* Ge₄₉S₅₁ glass: r²SCAN+rVV10 (remark: a learned potential made the glass) electronic dielectric constant 10.1, static dielectric constant 23.2
* Ga₂₀Ge₁₈Se₁₂S₅₀ glass: r²SCAN+rVV10 (remark: a learned potential made the glass) electronic dielectric constant 5.54, static dielectric constant 9.97
* amorphous Si85B15 oxynitride with 50% N: r²SCAN+rVV10 (remark: a learned potential made the glass) electronic dielectric constant 3.09, static dielectric constant 5.95
* Si₀.₇₂B₀.₂₈O₀.₇₂₆N₀.₇₅₆ glass: r²SCAN+rVV10 (remark: a learned potential made the glass) electronic dielectric constant 3.04, static dielectric constant 5.78
* 73.4SiO₂·26.6B₂O₃ glass: r²SCAN+rVV10 (remark: a learned potential made the glass; the cells have voids) electronic dielectric constant 2.17, static dielectric constant 3.67
* Si₆₅C₆N₇H₂₂ glass (at.%, density 2.010 g/cm³): r²SCAN+rVV10 (remark: a learned potential made the glass; the alloy has partly unmixed) electronic dielectric constant 11.0, static dielectric constant 12.5
* Ge₄₄Si₂₂Se₃₄ glass: r²SCAN+rVV10 (remark: a learned potential made the glass) electronic dielectric constant 13.8, static dielectric constant 19.7
* Si₀.₈₂Al₀.₁₈O₁.₃₁₉N₀.₃₉₄ glass: r²SCAN+rVV10 (remark: a learned potential made the glass) electronic dielectric constant 2.64, static dielectric constant 5.54
* 53ZnO·34SnO₂·13WO₃ glass: r²SCAN+rVV10 (remark: a learned potential made the glass) electronic dielectric constant 4.12, static dielectric constant 14.5
* 56SiO₂·44CaO glass: r²SCAN+rVV10 (remark: a learned potential made the glass) electronic dielectric constant 2.56, static dielectric constant 7.91
* amorphous Si79B21 oxynitride with 18% N: r²SCAN+rVV10 (remark: a learned potential made the glass) electronic dielectric constant 2.40, static dielectric constant 4.30
* 67.5HfO₂·32.5La₂O₃ glass: r²SCAN+rVV10 (remark: a learned potential made the glass) electronic dielectric constant 4.28, static dielectric constant 23.1
* 57.1SiO₂·37CaO·5.8La₂O₃ glass: r²SCAN+rVV10 (remark: a learned potential made the glass) electronic dielectric constant 2.79, static dielectric constant 9.50
* 34.2Ta₂O₅·45.6SiO₂·20.1HfO₂ glass: r²SCAN+rVV10 (remark: a learned potential made the glass) electronic dielectric constant 3.44, static dielectric constant 12.6
* 57.1ZnO·16.1In₂O₃·18.6SnO₂·8.1Ga₂O₃ glass: r²SCAN+rVV10 (remark: a learned potential made the glass) electronic dielectric constant 4.31, static dielectric constant 15.1
* Ge₃₄Te₂₃Se₄₃ glass: r²SCAN+rVV10 (remark: a learned potential made the glass) electronic dielectric constant 9.29, static dielectric constant 14.5
* 63La₂O₃·37Nb₂O₅ glass: r²SCAN+rVV10 (remark: a learned potential made the glass) electronic dielectric constant 4.35, static dielectric constant 23.9
* Si₀.₆₆Zr₀.₂₂Ba₀.₁₂O₀.₄₈₁N₀.₉₃₃ glass: r²SCAN+rVV10 (remark: a learned potential made the glass) electronic dielectric constant 4.19, static dielectric constant 12.7
* amorphous Ta58Bi25Zn9Ti8 oxide: r²SCAN+rVV10 (remark: a learned potential made the glass) electronic dielectric constant 4.60, static dielectric constant 21.5
* B₄₆N₄₆H₈ glass (at.%, density 2.595 g/cm³): r²SCAN+rVV10 (remark: a learned potential made the glass) electronic dielectric constant 4.52, static dielectric constant 7.77
* 83TiO₂·17ZrO₂ glass: r²SCAN+rVV10 (remark: a learned potential made the glass) electronic dielectric constant 5.68, static dielectric constant 32.6
* 53.8In₂O₃·46.2MgO glass: r²SCAN+rVV10 (remark: a learned potential made the glass) electronic dielectric constant 4.15, static dielectric constant 14.7
* Ge₁₅Se₃₅S₅₀ glass: r²SCAN+rVV10 (remark: a learned potential made the glass) electronic dielectric constant 5.19, static dielectric constant 6.30
* amorphous Al74Si26 oxynitride with 11% N: r²SCAN+rVV10 (remark: a learned potential made the glass) electronic dielectric constant 2.84, static dielectric constant 7.74
* amorphous Si66Ca34 oxynitride with 19% N: r²SCAN+rVV10 (remark: a learned potential made the glass) electronic dielectric constant 2.86, static dielectric constant 8.25
* amorphous In56Mg24Si20 oxide: r²SCAN+rVV10 (remark: a learned potential made the glass) electronic dielectric constant 3.66, static dielectric constant 11.9
* amorphous Si78B13Al9 oxynitride with 10% N: r²SCAN+rVV10 (remark: a learned potential made the glass) electronic dielectric constant 2.30, static dielectric constant 4.27
* (SnO₂)₀.₈₃(Ga₂O₃)₀.₁₂₃(In₂O₃)₀.₀₄₇ glass: r²SCAN+rVV10 (remark: a learned potential made the glass) electronic dielectric constant 4.23, static dielectric constant 14.4
* Sn₁₃Ge₅Sb₆Se₇₆ glass: r²SCAN+rVV10 (remark: a learned potential made the glass) electronic dielectric constant 8.61, static dielectric constant 15.0
* 95Al₂O₃·5La₂O₃ glass: r²SCAN+rVV10 (remark: a learned potential made the glass) electronic dielectric constant 2.90, static dielectric constant 9.41
* 77Al₂O₃·23TiO₂ glass: r²SCAN+rVV10 (remark: a learned potential made the glass) electronic dielectric constant 3.13, static dielectric constant 10.4
* amorphous Ti51Al49 oxide: r²SCAN+rVV10 (remark: a learned potential made the glass) electronic dielectric constant 4.28, static dielectric constant 17.4